Computed values

| Compound | Symmetry | Case | Functional | Remark | Computed bandgap energy [eV] |
|---|---|---|---|---|---|
| mercury zinc oxide Hg2ZnO3 | Cmc21 | (100) slab, slab thickness = 15.8 Å | r2SCAN+D3(BJ) | - | 0.2 |
| TaSn2S3Se3 | Cm | - | DFT (LDA) | - | 0.0 |
| Pd-Cu compound Pd8Cu | I4/mmm | (110) slab, slab thickness = 11.5 Å | DFT (LDA) | - | 0.0 |
| Sr-Ni-Ga compound SrNi2Ga2 | Fddd | - | hybrid DFT (HSE06) | - | 0.0 |
| ordered YPt2In0.5Al0.5 | P-3m1 | - | DFT-PBEsol | - | 0.0 |
| PtSSe | C2/m | - | HSE06+D3 | - | 0.6 |
| Hf3Zr2S8Te2 | Cm | sheet, 1 layer | vdW-DF-C09 | doubtful: the gap is so narrow that the bands may be crossed or inverted | 0.1 |
| titanium nickel germanide Ti4NiGe3 | I4/mcm | (100) slab, slab thickness = 9.7 Å | hybrid DFT (HSE06) | - | 0.0 |
| strontium tantalum nitride Sr2TaN3 | C2/c | (001) slab, slab thickness = 18.7 Å | r2SCAN+SOC | - | 2.2 |
| CsGaBr4 | Pnma | - | GW (G0W0 from r2SCAN) | - | 6.4 |
| Ti4Pd4Zn | I4/mmm | (001) surface, 3.8 Å film | hybrid DFT (HSE06) | - | 0.0 |
| Ni-Au-Sn compound Ni2AuSn2 | P3m1 | (11-20) slab, slab thickness = 8.5 Å | hybrid DFT (HSE06) | - | 0.0 |